formula  system  theory  remark  lg of the substrate-to-substrate uptake rate ratio, Mo(110) divided by AlN, T = 250 °C
bare Mo(110) versus AlN(0001), with NH$_{2}$ on three in four of the top Al atoms and NH$_{3}$ on the rest  initial uptake of MoCl5 after the inhibitor pyridine (100 Pa; a full layer wherever it stays), p$_{precursor}$ = 10 Pa  transition-state theory on optB88-vdW//r2SCAN+rVV10 (no better than guessing on published processes)  r2SCAN+rVV10 missed its lab check on sticking probabilities; first steps on ideal surfaces, not a film's selectivity; this approach missed its lab check on selectivity; uptake on AlN may be too low; uptake on Mo(110) may be too high  2.9